Compound & Space group & Case & Theory & Calculated minimum direct band gap [eV] \\
\hline
LiCaN & Pnma, no. 62 & (010) face, slab thickness = 5.4 Å & HSE06@PBE & 1.556 \\